Task: estimate the hybrid DFT (HSE06) result for Cu3Ge (Pm-3m) (+2.25% shear strain between [001] and [110]).
Answer: DOS near EF (about ±0.2 eV) 0.232 states/eV per atom and mean magnitude of the group velocity on the Fermi surface 13.03 10⁵ m/s

Q: What does DFT (LDA) give for Kr (P63/mmc) (at 0.5 GPa)?
A: The average electron effective mass is 0.38 m_e.
In the lab, Kr (solid, Fm-3m) at ambient pressure shows an electron mass of 0.5 m_e (from Wannier series of methyl iodide impurity, impurity absorption spectra).